We ran r2SCAN+rVV10 on Pca2₁ Hf0.5Zr0.5O2 ((101) film at +3% biaxial strain, one quasi-random Hf16Zr16O64 cell) and found that its effective coordination number of Hf is 6.6, its average first-shell bond length of Hf is 2.145 angstrom, its effective coordination number of Zr is 6.5, its average first-shell bond length of Zr is 2.154 angstrom, its effective coordination number of O is 3.3 and its average first-shell bond length of O is 2.151 angstrom.
When Pca2₁ HfO2 ((001) film at -2% biaxial strain) is calculated with r2SCAN+rVV10, the effective coordination number of Hf is 6.8, the average first-shell bond length of Hf is 2.115 angstrom, the effective coordination number of O is 3.4 and the average first-shell bond length of O is 2.113 angstrom.